First-principles data

compound & case & functional & remark & shortest Re-Re distance in the cluster [Å] & shortest distance to a surface N atom [Å] & Q_Bader of the cluster [e] & Σm_Hirshfeld over the cluster atoms (spin only) [Bohr magnetons] & E_adh (vs. isolated cluster at its as-adsorbed geometry, positive if bound) [eV] \\
\hline
supported Re_2 cluster on the θ-TaN(0001) surface with a complete NH layer in the next N positions & lowest heaped or upright form & DFT-PBEsol & an idealized termination & 2.15 & 2.00 & 0.71 & 1.4 & 4.97 \\